{"formula": "Ga7S10", "sg": "R32", "case": "at 600 K", "xc": "r2SCAN", "frequency at which the normalised accumulated lattice thermal conductivity reaches 50% [1/cm]": 32, "frequency at which the normalised accumulated lattice thermal conductivity reaches 90% [1/cm]": 61}